Computed values

* CsRbCdSnCl6 (R3): DFT-PBEsol effective mass of electrons 0.35 m_e
* SiGeN2O (P1), (001) plane strained biaxially by +0.75%: DFT-PBEsol lowest zone-centre optic mode frequency (negative when imaginary) 141.6 cm-1
* CdAs2 (I4_122): PET-OMAD-S (machine-learned potential) bulk modulus B0 41 GPa
* Cd5Se3Te2 (Imm2), (010) plane strained biaxially by +0.8%: bond-order (force field) elastic strain energy 0.889 meV/atom, direction-averaged in-plane stress σip (positive for tension) 0.557 GPa
* Na2Li2SrP2 (R-3m): DFT-HSE06 cell volume per atom 20.8 Å3/atom
* Cu2AuSn2 (P3m1): PET-OMat-S (machine-learned potential) elastic constant C44 10.74 GPa, VRH Poisson's ratio 0.454
* CsSiTe3 (P-1): DFT-r2SCAN (remark: without LO-TO splitting) highest-frequency Γ mode without LO–TO splitting 391 cm-1
* MgNi3Sc4 (Im-3m): DFT (LDA) electronic density of states near the Fermi level (within about 0.4 eV) 0.675 states/eV per atom, GH 52.60 GPa, VRH Young's modulus 135.4 GPa, maximum zone-centre vibrational frequency of the computational cell 397.7 cm-1, MgSc–NiSc mixing energy (Pm-3m endmembers as reference) 98.25 meV/atom, VRH Poisson's ratio 0.287
* Cd5SSe3Te (R3m), +2.4% strain along [11-20], no Poisson relaxation: Stillinger-Weber (force field) lowest zone-centre optic mode frequency (negative when imaginary) 37.74 cm-1
* Nb3Au2 (I4/mmm), uniaxial strain ε = -1.5% along [100]: DFT-r2SCAN (remark: without LO-TO splitting) highest-frequency Γ mode without LO–TO splitting 247 cm-1
* B2NP (Pmc2_1): PET-MAD-S 1.6+D3(BJ) (machine-learned potential) (remark: without LO-TO splitting) highest-frequency Γ mode without LO–TO splitting 952 cm-1
* Sc3Ir2In (P4/mmm): DFT-PBEsol lowest zone-centre optic mode frequency (negative when imaginary) 72.48 cm-1, phonon-limited basal-plane resistivity at room temperature 21.97 μΩ cm, c-axis ρe-ph at room temperature 16.78 μΩ cm, λ 0.257